DFT results

Interstitial H next to interstitial H in diamond cubic Si (Fd-3m) (charge 0, nearly D2d symmetry, local vibrational mode: the highest of 4, mainly a stretch of H-H) was studied in HSE06 at r2SCAN's lattice, where its harmonic wavenumber for a supercell of 64 lattice sites with single-k-point sampling equals 3853 cm^-1.
Within r2SCAN+rVV10, the band of the symmetric N-C stretch of CH3 bonded to N (mixed with the rock of CH3 bonded to N; 2 modes per cell) at the reacting site before the step O-Hf(C5H5)(NMe2)2* → O-HfH(C5H5)(NMe2)* + MeN=CH2 (earlier: HfCp(NMe2)3 binds at O-H and loses NMe2 as HNMe2) on (101)-oriented alpha-cristobalite SiO2 with 4.9 Q3 Si-OH surface sites per nm² (simulation cell of 1.6 nm²) (remark: such values missed their lab check in r2SCAN+rVV10) is found to have an intensity-weighted average harmonic wavenumber of 947 cm^-1 and a harmonic frequency with H replaced by D of 833 cm^-1.